formula; space group; system; functional; remark; result
gas-phase dissociative ionization e⁻ + Me2NNH2 → CH3NNH2⁺ + CH3 + 2 e⁻; -; parent molecule: 1,1-dimethylhydrazine; B2GP-PLYP-D3(BJ)//ωB97X-D3(BJ); this method's mean absolute error is over its lab check's limit; thermochemical threshold energy at 0 K 9.61 eV
AlH(acac)* decomposition to AlH* and acac* over Al/Co-terminated CoAl(110); -; acac: acetylacetonate; rev-vdW-DF2; "a much lower path may exist; an earlier saddle may be higher"; "Al-C distance in the transition state (breaking bond) 2.79 Å; magnitude of the transition state's imaginary frequency (rigid slab) 84 cm-1; net Bader charge on the adsorbate in the transition state -0.51 e; zero-point correction to the forward barrier -0.07 eV"
Σ37 (743)[-111] symmetric tilt grain boundary in diamond-cubic Si; -; -; HSE; "not checked against measurements; may depend on the cell's size"; work of separation 2.47 J/m²
HCl attack on a TiF₃-OTi(OH)₃ cluster representing TiO₂ with Ti–O bond rupture in aqueous medium; -; route starting with metal binding of the new group, in 1 M pre-associated etchant with 3 extra explicit solvent waters; PBE0-D3(BJ)/SMD//B3LYP-D4; "this method missed its lab check; includes the metal's uptake of water; the metal may hold too few waters; forms with a further bridge, which can be much lower, were left out"; "Gibbs energy of the reactant complex relative to the separated reactants (25 °C) -20.5 kJ/mol; Gibbs energy of the first transition state relative to the separated reactants (Ti-Cl forms, 25 °C) -3.2 kJ/mol; Gibbs energy of the first intermediate relative to the separated reactants (with the bond whole and a new group other than water on the metal, 25 °C) -25.5 kJ/mol; Gibbs energy of the second transition state relative to the separated reactants (H transfer, 25 °C) -0.1 kJ/mol; Gibbs energy of the second intermediate relative to the separated reactants (with the bond whole and a new group other than water on the metal, 25 °C) -7.5 kJ/mol; Gibbs energy of the third transition state relative to the separated reactants (Ti-O breaks, 25 °C) 29.8 kJ/mol"
tetragonal Nb₃Be₂; P4/mbm; geometry optimized at the r²SCAN level; r²SCAN; -; mean Fermi velocity 3.83 ×10⁵ m/s
oxygen atom transfer between Ni(CO)₃ and N₂O to give NiO(CO)₃ and N₂ in the gas phase; -; -; r²SCAN-D4//ωB97X-D3(BJ); "the same calculation in ωB97M-V missed its lab check on transition metals' reaction enthalpies; a species has a lower, rearranged form"; reaction enthalpy at 298 K 5.7 kJ/mol
single N-for-O substitution in an amorphous oxide with cation composition In:Ga:Zn = 10:1:1; -; q = -1, nitride configuration, d(N–Ga) = 1.83 Å, d(N–In) = 2.14, 2.17, 2.20 Å; r²SCAN; a learned potential made the glass; "highest harmonic wavenumber of the defect's atoms, with the host held 775 cm-1; Bader charge of that N -1.57 e"
GaN(0001) with adsorbed H; -; reaction H* + H* → H2(g) (recombinative desorption) at two neighbouring top atoms (Ga-H and Ga-H), three-quarters of the surface atoms H-terminated, A = 1.05 nm² per cell; transition-state theory on HSE06-D3(BJ)//r²SCAN+rVV10; r2SCAN+rVV10 missed its lab check on barriers; "log10 of the rate constant of crossing the barrier in s⁻¹ (700 °C) 0.7; log10 of the rate constant of crossing the barrier in s⁻¹ (900 °C) 3.1; log10 of the rate constant of crossing the barrier in s⁻¹ (1100 °C) 4.8"
missing oxygen atom in amorphous In-Ga oxide with an In-to-Ga atomic ratio of 2:1; -; N = 180 atoms, sample 6, E_F − E_CBM = 0, with respect to ½O₂; r²SCAN; "a learned potential made the glass; not checked against measurements; corrected for the glass's own relaxation"; lowest formation energy plus long-range migration barrier (charge +2) 2.96 eV
isolated P⁰–Rh⁰ atom pair; -; best candidate found for the electronic ground state; scalar-relativistic r²SCAN; -; "highest occupied orbital energy (1.8 Å apart) -4.71 eV; highest occupied orbital energy (2 Å apart) -4.68 eV"
HfF4(100); -; reaction HfH* + F* + H2(g) → HfH2* + HF(g) at a top Hf atom (originally bonded to 6 F), 1.52 nm² cell; RPBE//r²SCAN+rVV10; not checked against measurements; reaction energy of the ligand's uptake 1.87 eV
elementary step CHCCHCCHCO* + * → CHCCHCCH* + CO* on Ru(0001); -; -; harmonic transition-state theory on optB88-vdW//rev-vdW-DF2; the same calculation in rev-vdW-DF2 missed its lab check on barriers; "log10 of the forward rate constant in s⁻¹ (200 °C) 4.0; log10 of the forward rate constant in s⁻¹ (300 °C) 5.7; log10 of the forward rate constant in s⁻¹ (400 °C) 6.9; log10 of the backward rate constant in s⁻¹ (300 °C, per site at unit coverages) 1.8"
tetragonal HfO₂ (P42/nmc); -; coherent with the (101) plane of the polar phase at -2% biaxial strain, in its own most stable orientation; r²SCAN+rVV10; -; "effective coordination number of Hf 6.6; mean bond length of Hf 2.124 Å; effective coordination number of O 3.3; mean bond length of O 2.124 Å"
amorphous In-Ga oxide (In:Ga = 1:2); -; "O atom (bonded to 1 In and 3 Ga; 2.81 Å from the defect) at an O vacancy holding one H (charge +1; as H on metal; the missing O was bonded to 1 In and 3 Ga; nearest metals Ga at 2.1 Å, Ga at 2.1 Å, In at 2.2 Å, Ga at 2.4 Å and Ga at 3.2 Å)"; r²SCAN; "such values missed their lab check; a learned potential made the glass"; "quadrupole coupling C_Q of ¹⁷O 4.31 MHz; field-gradient asymmetry η 0.52"
isolated Al⁰–Bi⁰ atom pair; -; lowest state found, E(AB) − E(A) − E(B); scalar-relativistic CCSD(T); "not checked against measurements; lacks spin-orbit coupling, which matters here"; "interaction energy (1 Å apart) 138.1 eV; interaction energy (1.1 Å apart) 89.53 eV; interaction energy (1.2 Å apart) 59.20 eV; interaction energy (1.3 Å apart) 39.68 eV; interaction energy (1.4 Å apart) 26.69 eV; interaction energy (1.5 Å apart) 17.83 eV"
Si0.5Ge0.5(100)-(2×1), with one H on each dimer atom; -; recoil ejection of H from the surface, kick along the outward normal to the H atom, which has 1 H-Ge bond to the surface and is outermost, 1.22 nm² cell at 0 K; r²SCAN molecular dynamics; not checked against measurements; "threshold recoil energy 3.24 eV; ratio of the threshold recoil energy to the frozen-atom removal energy 1.02"
bixbyite In2O3; Ia-3; vacancy of In, charge 0, spin 1/2, on the In site with 6 O at a mean 2.19 Å, about C2 symmetry, nucleus: In with 6 O at 2.07 to 2.28 Å, 4.43 Å from the atom with the most spin, mean of 2 alike; DD-PBE0 on HSE06 geometries; the isotropic part lacks core polarization; "isotropic ¹¹⁵In hyperfine coupling a -2.08 MHz; axial ¹¹⁵In hyperfine coupling b (A∥ = a + 2b) 0.15 MHz"
O₂/porous h-BN (one molecule, free-standing monolayer, one six-atom ring removed, one H on each of the 6 pore-edge atoms); -; physisorbed; rev-vdW-DF2 on r²SCAN+rVV10 geometries; the molecule can also react with the sheet; net spin moment 2 μB
tetragonal P42/nmc Hf₀.₅Zr₀.₅O₂ with Ca substituting 3.12% of the cation sites and charge-compensating vacancies on 1.56% of the O sites; -; Zr₁₆Hf₁₅CaO₆₃ SQS supercell, one configuration, matched to the polar phase's (111) plane at +2% biaxial strain, own lowest-energy orientation; r²SCAN+rVV10; the tetragonal cell is distorted, and is tetragonal only on average; "mean Bader charge of Ca 1.59 e; mean Bader charge of Hf 2.73 e; mean Bader charge of Zr 2.69 e; mean Bader charge of O -1.36 e"
cleavage of the Si–O bond in Si(CH₃)(OH)₂-OSiH₃, a molecular model of low-k organosilicate glass, by the H₂F₃⁻ ion in water; -; explicit solvation by 3 further H2O, 1 mol dm⁻³ etchant, by an associative mechanism; r²SCAN-D4/SMD//B3LYP-D4; "this method missed its lab check; the change with temperature is unreliable"; log10 of the Eyring rate per bond in s⁻¹ (80 °C, 1 mol/L of etchant) 3.8
Sc in bcc Mo at the Σ = 3 symmetric tilt boundary, GB plane (112), rotation axis [1-10]; -; lowest-energy site, one solute atom per 0.73 nm²; r²SCAN; -; "shortest Sc-Mo distance from the solute 2.79 Å; Bader charge of the Sc solute 1.38 e; Voronoi volume of the Sc solute 16.9 Å³"
Be-doped rock-salt MgO (4 Be replacing Mg in 16 formula units); -; one quasi-random cell, (111) film clamped to the lattice of VN, space group P1, pseudocubic axes a ≤ b ≤ c; PBEsol on r²SCAN+rVV10 geometries; "this method missed its lab check; for one orientation of the dopants"; "optical permittivity along a 3.17; optical permittivity along b 3.16; optical permittivity along c 3.18"
amorphous In-Ga-Zn oxide (In:Ga:Zn = 1:2:1); -; "O atom (bonded to 1 In, 2 Ga and 1 Zn; to 2 Ga and 1 Zn without the defect; 3.51 Å from the defect) at an O vacancy (charge 0; the missing O was bonded to 3 Ga; nearest metals Ga at 1.6 Å, Ga at 1.8 Å, Ga at 2.4 Å, Zn at 2.7 Å and Ga at 3.5 Å)"; r²SCAN; "not checked against measurements; a learned potential made the glass; with the core hole its sign may differ"; "initial-state O 1s binding-energy shift (relative to its element's mean in the defect-free film) 0.38 eV; initial-state O 1s binding-energy shift (relative to the same atom without the defect) 0.17 eV"
gas-phase reaction Ta(NEtMe)5 → Ta(NHMe)(NEtMe)4 + C2H4; -; -; ωB97M-V//PBE0-D3(BJ); not checked against measurements; "reaction enthalpy at 298 K 71.7 kJ/mol; Gibbs energy of reaction at 298 K and 1 bar 16 kJ/mol; Gibbs energy of reaction at 500 K and 1 bar -21 kJ/mol; Gibbs energy of reaction at 700 K and 1 bar -57 kJ/mol"